DFT results

According to GGA-PBEsol, a Pd(Ni) center (4-fold site) in Ni3CoCa2As4 (C222) (1 in every 9 substituted) has a density of states within about 0.4 eV of the Fermi level of 0.554 states/eV per atom, a spin polarisation near the Fermi level of -12.56 %, a net spin moment of the cell of 4.024 μB and a largest spin moment on one atom of 1.034 μB.

At the r2SCAN+rVV10 level, Ta3Sr4NaO12 (Im-3m) shows an energy of formation of -3.20 eV/atom.

At the r2SCAN+rVV10 level, In substituting for Ge (site 1 of 6) in Ge3Si (R3m) (1 in 24) (remark: doubtful) shows a net spin moment of the cell of 0.398 μB and a largest spin moment on one atom of 0.038 μB.

According to GGA-PBEsol, a Ge(As) center (next to 2 As and 8 V) in V5As3 (C2/c) (1 in every 12 substituted) (remark: doubtful: the average over energy may be far from the value at the Fermi level itself, and can even change the other way) has a density of states within about 0.4 eV of the Fermi level of 0.757 states/eV per atom.

At the EAM (force field) level, the (110) surface of Co2NiAg (P4mm) (7.3 Å film) shows a surface energy of 1.50 J/m2.

At the MS-B86bl level, LaPt4 (I4/mmm) shows a volume of 18.7 Å³/atom.

At the GGA-PBEsol level, a neutral V(H) center (site 1 of 4) in KH8N3 (C222_1) (periodic cell with 48 atoms) shows a net spin moment of the cell of 1 μB and a largest spin moment on one atom of 0.295 μB.

At the HSE level, a neutral Y interstitial in Y2PTe (R-3m) (28-atom cell) shows a density of states within about 0.4 eV of the Fermi level of 0.324 states/eV per atom.

According to r²SCAN, a (111)-oriented surface of L12 SnPt3 (Pm-3m) (6.9 Å thick layer) has a mean distance to the nearest neighbour of 2.799 Å, a distance between the film's outermost nuclei of 4.944 Å and a shortest distance between two atoms of 2.784 Å.

According to PET-OMAD-S (machine-learned potential), PbCsSe3 (P-1) has a volume of 35.9 Å³/atom.

At the HSE level, GeGaF5 (C2/c) shows a theoretical band gap of 5.50 eV.

At the optPBE-vdW level, a Cd(Ga) center in Ga3PdMg2 (P6_3/mmc) (1 in every 18 substituted) (remark: doubtful: it includes the strain energy of another functional's geometry) shows a substitution energy of 0.39 eV.

According to r2SCAN+rVV10, a H(O) center (site 1 of 4) in ZnBa2O3 (C2/c) (1 in every 12 substituted) has a substitution energy of 5.20 eV.

According to GGA-PBEsol, a Sb(Se) center (site 1 of 2) in MnSe (R-3m) (1 in every 12 substituted) (remark: not the ground state) has a density of states within about 0.4 eV of the Fermi level of 0.714 states/eV per atom, a spin polarisation near the Fermi level of -16.84 %, a net spin moment of the cell of 48.08 μB and a largest spin moment on one atom of 3.878 μB.

At the r²SCAN level, a (001)-oriented surface of coldwellite (Ag2Pd3S) (3.6 Å thick layer) shows a work function of 4.50 eV.

At the HSE level, a N(P) center (site 1 of 4) in AlGa5P4As2 (Pm) (1 in every 8 substituted) shows a theoretical widest gap near the Fermi level of 0.754 eV and a theoretical gap between filled and empty levels of 0.754 eV.

According to SCAN+rVV10, a Cd(Au) center (site 4 of 5) in InAu12Mg3 (P4/mmm) (1 in every 24 substituted) (remark: doubtful: it includes the strain energy of another functional's geometry) has a substitution energy of 0.12 eV.

At the r²SCAN level, a (010)-oriented surface of RhSc3 (Pnma) (12.6 Å thick layer) shows a mean distance to the nearest neighbour of 2.596 Å, a distance between the film's outermost nuclei of 11.49 Å and a shortest distance between two atoms of 2.534 Å.

At the LDA level, an Au(Ag) center in Ga2AgPtSr (Cmme) (1 in every 6 substituted) shows a density of states within about 0.4 eV of the Fermi level of 0.515 states/eV per atom.

According to PET-OMat-S (machine-learned potential), an Ag(Ru) center in GaRuMg2 (P6_3/mmc) (1 in every 8 substituted) has a substitution energy of -0.18 eV.

According to GGA-PBEsol, a (111)-oriented surface of Ga6FeY2 (Fm-3m) (19.8 Å thick layer) has a surface energy of 1.22 J/m2.

At the GAM level, the (11-20) surface of RuNi2Cu (R3m) (3.8 Å film) (remark: doubtful) shows a net moment of 0.75 μB/atom.

At the r2SCAN+D3(BJ) level, a free-standing 2D crystal of TeAsCl (P3m1) (1-layer-thick film) shows a hole mass (harmonic mean over directions) of 0.858 m_e.

According to r2SCAN+D3(BJ)-ATM, Ru3Ta (P6_3/mmc) has a density of states within about 0.2 eV of the Fermi level of 1.129 states/eV per atom.